Computed values

We ran r2SCAN+rVV10 on the reaction La-O + HBr → La-Br + H-O of one molecule with one La-O bond in glassy LaAlO₃ (one typical reaction site, bond length 2.43 Å, first shell of the attacked La: 8 O, of the leaving O: 4 La at 103°, 105° and 110° to the bond) (remark: a learned potential made the glass; other bonds change too; the molecule falls apart with no barrier; the attacked bond doesn't fully break; includes a lasting rearrangement of the glass) and found that its zero-point correction to the reaction energy (from the free gas and the empty glass) is 0.18 eV.
We ran DD-r2SCAN on a complex of a nickel interstitial defect and a selenium substitutional in diamond cubic silicon (net spin moment: 1 μB for charge +1, 0 μB for charge 0) (remark: such barriers missed their lab check, and real ones can be far lower) and found that its Marcus capture barrier (electron capture at charge +1) is 0.69 eV.
We ran rev-vdW-DF2//r2SCAN+rVV10 on Si(OEt)4 adsorbed on amorphous HfO2 with 6.7 F per nm² (molecularly adsorbed at 0.84 per nm²) (remark: not checked against measurements; one small patch, and a learned potential made the glass; the surface is metastable, as it has a lower form) and found that its adsorption energy (negative if bound) is -1.99 eV.
When a Cl atom (bonded to Mo) of intact adsorbed MoCl5 on bare Ta(110) (coverage 0.81 per nm²) is calculated with r2SCAN ΔSCF on r2SCAN+rVV10 geometries (remark: its lab check passed, but had no case like this; at best metastable, as a reacted form is lower; a charge-transfer final state, so the main line may lie higher), the core-level Cl 2p3/2 binding energy (from the Fermi level, calibrated to one measured line) is 197.34 eV.
When Be on Ga's site next to In on Ga's site in beta-Ga2O3 (C2/m) (charge 0, spin 1/2, on the Ga site with 4 O at a mean 1.84 Å and the Ga site with 6 O at a mean 2.00 Å, about C1 symmetry, nucleus: Be with 4 O at 1.61 to 1.84 Å, part of the defect, 1.84 Å from the atom with the most spin) is calculated with r2SCAN on HSE06 geometries, the isotropic ⁹Be hyperfine coupling a is 3.45 MHz, the axial ⁹Be hyperfine coupling b (A∥ = a + 2b) is -0.99 MHz, the quadrupole coupling eQVzz/h of ⁹Be is 0.94 MHz and the net spin on the atom (in its Voronoi cell) is -0.009 electrons.
We ran ωB97M-V/SMD//B3LYP-D4 on the intermediate in the aqueous cleavage of the Si-Si bond of SiF-Si at a corner of a ten-atom cage cut from silicon and capped with H, as on a (111) face (a cluster model of silicon) by HF with H3O⁺ (3 further explicit waters, etchant at 1 mol/L, its parts already together, associative path; at this point: adduct) and found that its Si-Si Wiberg bond order (bond to the leaving group) is 0.82, its intrinsic atomic orbital charge on the central Si is 0.74 e and its intrinsic atomic orbital charge on the leaving Si is 0.09 e.
When the carbon vacancy in the silicon core of the 90° Shockley partial in silicon carbide (F4̄3m, no. 216) (Burgers vector 1/6⟨112⟩, line along ⟨110⟩, glide plane (111), core structure: glide set, with the double-period reconstruction, one defect per 12.3 Å of line) is calculated with r2SCAN meta-GGA, the distance of its best site from the core's centre (charge +2) is 0.4 Å and the excess Voronoi volume of its best site in the clean core (charge +2) is 0.9 %.
We ran r2SCAN meta-GGA on a complex of nitrogen on the boron site and boron on the nitrogen site in h-boron nitride (at the measured lattice, charge 0, C1 but nearly Cs symmetry, atom: the defect's N, with 2 B and 1 N as neighbours) and found that its single-atom (Einstein) wavenumber (stiffest axis, with all other atoms held) is 1300 cm-1, its single-atom (Einstein) wavenumber (middle axis, with all other atoms held) is 872 cm-1 and its single-atom (Einstein) wavenumber (softest axis, with all other atoms held) is 358 cm-1.